Calculated properties

At the r²SCAN+rVV10 level, Sn$_2$CaSrS$_4$ [P2/m] shows a convex hull distance ΔE$_{hull}$ of 105 meV per atom, a cohesive energy E$_c$ of 4.33 eV atom⁻¹, a density of 4.09 g/cm³ and an E$_{form}$ (SOC) of -1.396 eV atom⁻¹.